Calculated properties

[LAK on r2SCAN geometries] amorphous InGaZnO4, O atom (bonded to 1 In, 1 Ga and 1 Zn; to 1 In, 1 Ga and 2 Zn without the defect; 2.98 Å from the defect) at an O vacancy (charge +2; the missing O was bonded to 1 In and 3 Zn; nearest metals Zn at 2.2 Å, In at 2.2 Å, Zn at 2.4 Å, Zn at 2.5 Å and Zn at 3.3 Å) (remark: such values missed their lab check; a learned potential made the glass): ¹⁷O quadrupolar coupling constant C_Q = 4.99 MHz
[HSE06 on r2SCAN geometries] a-In–Ga–Zn–O with cation ratio In:Ga:Zn = 1:2:1, O atom (bonded to 1 Ga and 2 Zn; 3.11 Å from the defect) at an O vacancy (charge +2; the missing O was bonded to 2 Ga and 1 Zn; nearest metals Zn at 2.2 Å, Ga at 2.3 Å, Ga at 2.6 Å, Zn at 3.3 Å and Zn at 3.5 Å) (remark: such values missed their lab check; a learned potential made the glass): ¹⁷O quadrupolar coupling constant C_Q = 4.06 MHz
[HSE06 on r2SCAN geometries] amorphous indium zinc oxide with an atomic In:Zn ratio of 1:3, O atom (bonded to 2 In and 2 Zn at 1.98 to 2.29 Å), defect-free, melt-quenched sample 4 (remark: such values missed their lab check; a learned potential made the glass): ¹⁷O quadrupolar coupling constant C_Q = 3.25 MHz
[LAK on r2SCAN geometries] amorphous indium gallium oxide with an atomic In:Ga ratio of 2:1, O atom (bonded to 1 In and 2 Ga at 1.86 to 2.05 Å), defect-free, melt-quenched sample 2 (remark: such values missed their lab check; a learned potential made the glass): ¹⁷O quadrupolar coupling constant C_Q = 5.19 MHz